Simulation summary

- CH3OH adsorbed on the (0001) surface of ruthenium precovered with 1.3 dmpd per nm², 1.59 nm² cell, dmpd: 2,4-dimethylpentadienyl: rev-vdW-DF2 net Bader charge on the adsorbate -0.03 e, work function change on adsorption -0.25 eV, highest harmonic wavenumber of the adsorbate 3379 cm-1
- hafnium nitride (No. 225), In atom occupying a Hf lattice site (In_{Hf}): PBEsol on r2SCAN geometries (remark: not checked against measurements) solution energy (against bulk In and bulk Hf) 5.34 eV
- an O vacancy near the interface of HfO2/SiO2 on Si0.75Ge0.25(001) strained to Si, 2.6 Å into the amorphous SiO2 from interface 1, the upper (001) face of Si0.75Ge0.25 against SiO2, total charge 0, reaction: among the atoms of Si-Si + HF, a step that breaks F-H and forms Hf-O, O-Hf, Si-H and Si-F: HSE06 (remark: one path at one site in one model; the reactants have a lower arrangement; not checked against measurements) reaction energy (final less initial state) -3.79 eV
- OsAl (Pm-3m), Au on Os's site, rich limits set by the pure elements or spontaneous vacancies, ignoring other compounds: RPBE on r2SCAN geometries (remark: not checked against measurements) solution energy (Os-rich, Au from bulk Au) -0.18 eV, solution energy (Al-rich, Au from bulk Au) -0.91 eV
- amorphous form of In2O3, O atom (bonded to 3 In; 3.51 Å from the defect) at an O vacancy (charge 0; the missing O was bonded to 4 In; nearest metals In at 1.7 Å, In at 2.2 Å, In at 2.3 Å, In at 2.6 Å and In at 3.8 Å): HSE06 on r2SCAN geometries (remark: such values missed their lab check; a learned potential made the glass; it may ionize in a larger cell; includes a lasting rearrangement of the glass) quadrupole coupling C_Q of ¹⁷O 3.00 MHz
- aluminum nitride, Ti–Mg defect pair (Ti_{Al}–Mg_{Al}), charge +1, spin 1/2, about Cs symmetry, nucleus: Al with 4 N at 1.87 to 1.91 Å, 1.91 Å from the atom with the most spin: r2SCAN on HSE06 geometries quadrupole coupling eQVzz/h of ²⁷Al 4.91 MHz, net spin on the atom (in its Voronoi cell) -0.002 electrons
- Si-C bond scission of Si(OH)3-C6H5 by water in aqueous solution (cluster model of an as-made or plasma-exposed low-k film), neat H₂O, direct path not via an adduct, 3 added explicit H₂O: ωB97M-V/SMD//B3LYP-D4 (remark: this method missed its lab check) electronic energy of the reactant complex relative to the separated reactants -47.5 kJ/mol, electronic energy of the transition state relative to the separated reactants (Si-O forms, Si-C breaks and 4 H transfers) 115.8 kJ/mol, electronic energy of the product complex relative to the separated reactants -134.6 kJ/mol
- Nb_Mg-doped MgZnO2 (Pmc21) at 6.25% site fraction, 1.3×10²¹ Nb/cm³, ordered alloy supercell, periodic charge-neutral doping, pristine r2SCAN lattice constants, SOC not included: r²SCAN (remark: not checked against measurements) Fermi level above the conduction band edge (undoped host with as many electrons in jellium) 1.101 eV